Simulation summary

Calculations on the (10-10) facet of Zr3CN2 (space group P-3m1) (11.4 Å film) with PET-OMat-S (machine-learned potential) yield a surface formation energy of 2.52 J/m^2.
Calculations on the (110) facet of tetragonal silicon disulfide (7.8 Å film) with DFT (r2SCAN) yield a surface formation energy of 0.67 J/m^2.